{"formula": "Rb2NaMoF6", "sg": "Fm-3m", "xc": "r2SCAN+U", "compression modulus [GPa]": 46}
{"formula": "NaBa3Si23", "sg": "Pm-3n", "xc": "r²SCAN", "compression modulus [GPa]": 84}